{"compound": "3C-SiC", "space_group": "F-43m, No. 216", "system": "Ru substitutional on C (Ru_C), charge state q = 0", "method": "r²SCAN", "Ru displacement from the ideal lattice site [angstrom]": 0.00}
{"compound": "zinc-blende Ge0.5Si0.5", "system": "Ru substitutional on Si (Ru_Si), modeled as ordered, uncharged defect", "method": "r²SCAN", "Ru displacement from the ideal lattice site [angstrom]": 0.00}